DFT results

1. slab model of the orthorhombic Pbcn ZrO₂ (001) surface (free-standing, 8 cation layers), indexed with a = 5.0 Å, b = 5.6 Å, c = 5.2 Å, no adsorbates: r²SCAN on r²SCAN+rVV10 geometries (remark: not checked against measurements; the Pbcn crystal isn't quite a minimum; the film left that phase as it relaxed, and what it became depends on the search) excess energy per surface area (mean of both faces, relative to the crystal) 1.483 J/m², energy relative to the bulk monoclinic (P21/c) phase 452.6 meV per cation, magnitude of the difference between its faces' vacuum levels 0.00 eV
2. a free-standing (111) film of 5 cation layers cut from polar orthorhombic (Pca21) HfO2, polar axis c, with 2 × (O replaced by 2 F) on each face per 45 Å² cell: r²SCAN on r²SCAN+rVV10 geometries (remark: not checked against measurements; includes the effect of the field from its faces' net charge; it may have no barrier to the lower form; only metastable) excess energy per surface area (mean of both faces, relative to the crystal and free HF and H2O at 0 K) -0.024 J/m², energy relative to the bulk monoclinic (P21/c) phase and free HF and H2O at 0 K 54.9 meV per cation, energy change from the bare film (per O replaced by 2 F, taking up HF and giving off H2O, negative if favorable) -2.139 eV